DFT results

r2SCAN+rVV10 run on orthorhombic francium nickel selenide (Fr2NiSe2) (Immm) finished: m_e*[010] = 1.2 m₀, conduction-band effective mass along a = 1.3 m₀, electron mass parallel to the c-axis = 3.5 m₀
r2SCAN run on tetragonal intermetallic MgGa2Al (P4/mmm) finished: Ga 4s partial density of states at the Fermi level per eV per Ga atom = 0.12, Ga 4p partial density of states at the Fermi level per eV per Ga atom = 0.29, Al 3p partial density of states at the Fermi level per eV per Al atom = 0.25
r2SCAN run on hexagonal manganese platinum silicide (MnPtSi) (P-6m2) finished: ρλ along the worst axis = 14.2 ×10⁻¹⁶ Ω m², spin polarization of the current = 24 %
r2SCAN run on NaY(CO3)F2 (Pnma) finished: conduction-band effective mass along a = 1.1 m₀, m_e*[010] = 4.8 m₀, electron mass parallel to the c-axis = 20 m₀
r2SCAN shifted to the HSE06 gap run on rhombohedral CuCa2O2Br (R-3m) finished: refractive index in the long-wavelength limit = 1.90, electronic dielectric constant = 3.62, refractive index at a wavelength of 589 nm = 1.96, birefringence Δn at long wavelengths = 0.068, birefringence value (Δn) at λ = 589 nm = 0.091, Abbe coefficient = 21
r2SCAN+U run on hexagonal Mn3Sr5O12F (P63/m) finished: hole effective mass in the ab plane = 39 m₀, hole effective mass along [001] = 4.9 m₀
r2SCAN run on cubic praseodymium osmium germanide (Pr3Os4Ge13) (Pm-3n) finished: density of states at the Fermi level with spin-orbit coupling = 0.49 per eV per atom
GW (G₀W₀@r2SCAN) run on orthorhombic LiAlC2N4 (Pbcn) finished: computed band-gap energy = 6.34 eV
r2SCAN run on orthorhombic niobium ruthenium boride (Nb3RuB7) (Cmcm) finished: Re(ε) at 633 nm = -9.1, Im(ε) at 633 nm = 28
r2SCAN+rVV10 run on monoclinic C12H11N3 (P21) finished: stiffness matrix element C44 = 11.2 GPa, stiffness matrix element C55 = 5.9 GPa, stiffness matrix element C66 = 10.4 GPa, stiffness matrix element C15 = -2.2 GPa, stiffness matrix element C25 = 3.3 GPa, stiffness matrix element C35 = -3.2 GPa
r2SCAN run on monoclinic intermetallic TiVW4 (C2/m) finished: Ti magnetic moment = 0.17 μB, V magnetic moment = 0.39 μB
r2SCAN+rVV10 shifted to the HSE06 gap run on trigonal lithium lead neptunium chloride (LiPbNpCl6) (P-31c) finished: refractive index in the long-wavelength limit = 1.83, electronic dielectric constant = 3.35, refractive index at a wavelength of 589 nm = 1.87, birefringence Δn at long wavelengths = 0.040, birefringence value (Δn) at λ = 589 nm = 0.047, Abbe coefficient = 31
r2SCAN run on hexagonal calcium nickel phosphide (Ca2Ni6P3) (P-62m) finished: density of states at the Fermi energy = 0.40 per eV per atom
r2SCAN+U run on FeTe3O7Br (P21/c) finished: electron effective mass for density of states calculations = 17 m₀, conduction-band effective DOS at 300 K = 1.7e+21 cm⁻³, gap to the next-higher conduction band in the same spin channel = 0.00 eV, valence-band hole effective mass = 2.2 m₀, DOS effective mass m*_DOS (holes) = 2.8 m₀, N_v at 300 K = 1.2e+20 cm⁻³
r2SCAN run on ScZrAu2 (P4/mmm) finished: 3d orbital population per Sc atom (occupied states) = 1.8, DOS-weighted average of E − E_F over occupied Sc 3d states = -2.44 eV, 4d orbital population per Zr atom (occupied states) = 3.1, DOS-weighted average of E − E_F over occupied Zr 4d states = -2.40 eV, 5d orbital population per Au atom (occupied states) = 9.6, DOS-weighted average of E − E_F over occupied Au 5d states = -5.28 eV
r2SCAN run on tetragonal intermetallic CoAl5 (I4/mcm) finished: EFG tensor eigenvalue V_zz for Co = 1.44 ×10²¹ V/m², EFG asymmetry parameter η at the Co site = 0.00, absolute value of the nuclear quadrupole coupling constant of cobalt = 14.6 MHz, maximum cobalt nuclear quadrupole resonance (NQR) frequency = 3.14 MHz